DFT results

At the PBEsol level, a neutral magnesium vacancy defect (VMg) (site 2 of 3) in Mg₅Ni₃O₈ [R-3m, #166] (32-atom host supercell) (remark: doubtful: the moment doesn't fit the electron count, so bands are partly filled on this k-mesh) shows a calculated widest band gap in the vicinity of the Fermi level of 0.620 eV and a calculated gap between the highest occupied and lowest unoccupied levels of 0.000 eV. At the HSE06 level, a neutral Ba-on-Sr antisite in BaSrTe2 [R3m] (28-atom cell) shows a calculated widest band gap in the vicinity of the Fermi level of 2.497 eV and a calculated gap between the highest occupied and lowest unoccupied levels of 2.497 eV. According to optB88-vdW, I substituting for Te (site 1 of 7) in HgZn6Te7 [P1] (1 in 14) has a calculated widest band gap in the vicinity of the Fermi level of 0.717 eV and a calculated gap between the highest occupied and lowest unoccupied levels of 0.000 eV. According to HSE06, substitutional niobium on the gallium site (NbGa) in InGaZnO₄ [R3m, #160] (1 in every 4 substituted) (remark: doubtful: the moment doesn't fit the electron count, so bands are partly filled on this k-mesh) has a calculated widest band gap in the vicinity of the Fermi level of 2.759 eV, a calculated gap between the highest occupied and lowest unoccupied levels of 0.000 eV, a total spin magnetic moment of the cell of 1.25 μ_B and a maximum spin magnetic moment on a single atom of 0.960 μ_B. In experiments on undoped InGaZnO4 (R-3m), the band gap is 3.5 eV (single crystal). According to HSE06, substitutional molybdenum on the rhenium site (MoRe) in NiRe₂O₈ [P-3m1, #164] (1 in every 6 substituted) has a calculated widest band gap in the vicinity of the Fermi level of 3.750 eV, a calculated gap between the highest occupied and lowest unoccupied levels of 0.932 eV, a total spin magnetic moment of the cell of 7 μ_B and a maximum spin magnetic moment on a single atom of 1.827 μ_B. At the LDA level, Te substituting for Cl in CdC4N2H4Cl2 [C2/m] (1 in 4) shows a calculated widest band gap in the vicinity of the Fermi level of 0.584 eV and a calculated gap between the highest occupied and lowest unoccupied levels of 0.000 eV. According to r²SCAN, a neutral bismuth vacancy defect (VBi) in BiCrF₆ [R-3, #148] (32-atom host supercell) has a calculated widest band gap in the vicinity of the Fermi level of 1.438 eV and a calculated gap between the highest occupied and lowest unoccupied levels of 0.579 eV. According to r²SCAN+SOC, In3GaAl4As8 [Pm] has a calculated widest band gap in the vicinity of the Fermi level of 1.143 eV and a calculated gap between the highest occupied and lowest unoccupied levels of 1.143 eV. At the HSE06 level, La2YLuO6 [R3] shows a calculated widest band gap in the vicinity of the Fermi level of 5.476 eV and a calculated gap between the highest occupied and lowest unoccupied levels of 5.476 eV. At the CAM-B3LYP level, substitutional sodium on the lithium site (NaLi) in LiInP₂O₇ [P2₁, #4] (1 in every 6 substituted) shows a calculated widest band gap in the vicinity of the Fermi level of 9.482 eV and a calculated gap between the highest occupied and lowest unoccupied levels of 9.482 eV. According to PBE0-1/3, a neutral Zn vacancy (site 4 of 8) in Zn2STe [P3m1] (48-atom cell) (remark: doubtful: the run may have ended in a false, metastable or unconverged electronic or spin state) has a calculated widest band gap in the vicinity of the Fermi level of 1.593 eV, a calculated gap between the highest occupied and lowest unoccupied levels of 0.000 eV, a total spin magnetic moment of the cell of 0.000 μ_B and a maximum spin magnetic moment on a single atom of 0.028 μ_B. In the lab, undoped ZnS0.5Te0.5 (alloy) shows a band gap of 2.36 eV. At the HSE06 level, LaAuSTe [Pbcm, #57] shows a calculated widest band gap in the vicinity of the Fermi level of 1.172 eV and a calculated gap between the highest occupied and lowest unoccupied levels of 1.172 eV. According to HSE06, a neutral interstitial oxygen atom (Oᵢ) in Cd₅Zn₃S₇Te [Cm, #8] (32-atom host supercell) has a calculated widest band gap in the vicinity of the Fermi level of 2.112 eV and a calculated gap between the highest occupied and lowest unoccupied levels of 2.112 eV. According to DSH, VP2O7 [P1] has a calculated widest band gap in the vicinity of the Fermi level of 7.970 eV, a calculated gap between the highest occupied and lowest unoccupied levels of 7.970 eV and a maximum spin magnetic moment on a single atom of 0.850 μ_B. According to sX-LDA, K₂TeBr₄I₂ [I4/m, #87] has a calculated widest band gap in the vicinity of the Fermi level of 2.115 eV and a calculated gap between the highest occupied and lowest unoccupied levels of 2.115 eV. At the HSE06 level, Rb substituting for K in KTlCl2 [P4/mmm] (1 in 8) shows a calculated widest band gap in the vicinity of the Fermi level of 2.979 eV and a calculated gap between the highest occupied and lowest unoccupied levels of 2.979 eV.